Simulation summary

According to HSE06, triclinic C8H10CuN8O6 in P-1 has a calculated smallest valence-to-conduction band separation at the same k-point of 3.29 eV.
According to HSE06, Cs2Cd3Br8 in C2/m has a calculated smallest valence-to-conduction band separation at the same k-point of 4.20 eV and a calculated band gap including spin-orbit coupling of 4.10 eV.
At the HSE06 level, monoclinic Y2OTe2 in C2/m shows a calculated smallest valence-to-conduction band separation at the same k-point of 0.98 eV, a calculated band gap including spin-orbit coupling of 0.62 eV and a calculated minimum vertical band gap in the presence of SOC of 0.90 eV.
At the r2SCAN+rVV10 level, RbCaPuBr6 in P-31c shows a calculated smallest valence-to-conduction band separation at the same k-point of 1.09 eV and a calculated band gap including spin-orbit coupling of 0.94 eV.
According to HSE06, Au2S in Cmcm has a calculated smallest valence-to-conduction band separation at the same k-point of 1.12 eV, a calculated band gap including spin-orbit coupling of 0.87 eV and a calculated minimum vertical band gap in the presence of SOC of 1.02 eV.
At the r2SCAN+rVV10 level, monoclinic C5H7N3S in P21/c shows a calculated smallest valence-to-conduction band separation at the same k-point of 4.05 eV.
At the HSE06 level, warwickite-type MgGaO(BO3) shows a calculated smallest valence-to-conduction band separation at the same k-point of 5.31 eV and a calculated band gap including spin-orbit coupling of 5.29 eV.
At the HSE06 level, triclinic Cs2Li2SiSe4 in P-1 shows a calculated smallest valence-to-conduction band separation at the same k-point of 3.42 eV and a calculated band gap including spin-orbit coupling of 3.29 eV.
At the HSE06 level, orthorhombic RbMgAuTe2 in Cmme shows a calculated smallest valence-to-conduction band separation at the same k-point of 2.95 eV, a calculated band gap including spin-orbit coupling of 2.58 eV and a calculated minimum vertical band gap in the presence of SOC of 2.81 eV.
According to HSE06, triclinic C4H7ONICl in P-1 has a calculated smallest valence-to-conduction band separation at the same k-point of 3.90 eV, a calculated band gap including spin-orbit coupling of 3.80 eV and a calculated minimum vertical band gap in the presence of SOC of 3.81 eV.
According to r2SCAN+U, rhombohedral CaTiMo(PO4)3 in R3c has a calculated smallest valence-to-conduction band separation at the same k-point of 1.35 eV.
According to HSE06, MgZnS2 in P3m1 has a calculated smallest valence-to-conduction band separation at the same k-point of 3.67 eV and a calculated band gap including spin-orbit coupling of 3.65 eV.
According to HSE06, monoclinic C5H4MnN2O5 in P21 has a calculated smallest valence-to-conduction band separation at the same k-point of 3.55 eV.
At the r2SCAN+rVV10 level, monoclinic NaHgBrF2 in P21/m shows a calculated smallest valence-to-conduction band separation at the same k-point of 2.70 eV and a calculated band gap including spin-orbit coupling of 2.50 eV.
At the r2SCAN+U level, triclinic LiMnO(AsO4) in P-1 shows a calculated smallest valence-to-conduction band separation at the same k-point of 1.63 eV.
According to HSE06, triclinic C12H14Cl2N6O4 in P-1 has a calculated smallest valence-to-conduction band separation at the same k-point of 3.61 eV and a calculated band gap including spin-orbit coupling of 3.61 eV.
According to r2SCAN+rVV10, Bi2Sn3Te2S4 in R-3m has a calculated smallest valence-to-conduction band separation at the same k-point of 0.09 eV and a calculated band gap including spin-orbit coupling of 0.00 eV.
At the HSE06 level, orthorhombic Ag2TeO4 in Fddd shows a calculated smallest valence-to-conduction band separation at the same k-point of 1.12 eV, a calculated band gap including spin-orbit coupling of 1.07 eV and a calculated minimum vertical band gap in the presence of SOC of 1.10 eV.
According to HSE06, monoclinic AgRhS2 in P21/m has a calculated smallest valence-to-conduction band separation at the same k-point of 1.96 eV and a calculated band gap including spin-orbit coupling of 1.62 eV.
According to HSE06, BaZr2O5 in C2/m has a calculated smallest valence-to-conduction band separation at the same k-point of 5.00 eV and a calculated band gap including spin-orbit coupling of 4.66 eV.
At the HSE06 level, cubic MoFeGe in F-43m shows a calculated smallest valence-to-conduction band separation at the same k-point of 1.31 eV, a calculated band gap including spin-orbit coupling of 0.53 eV and a calculated minimum vertical band gap in the presence of SOC of 1.24 eV.
At the HSE06 level, C6H6AgNO4 in P21/c shows a calculated smallest valence-to-conduction band separation at the same k-point of 3.17 eV and a calculated band gap including spin-orbit coupling of 3.13 eV.
According to HSE06, AlIrO4 in I41md has a calculated smallest valence-to-conduction band separation at the same k-point of 1.16 eV.
According to HSE06, monoclinic CaCe2Br6 in C2/m has a calculated smallest valence-to-conduction band separation at the same k-point of 1.10 eV.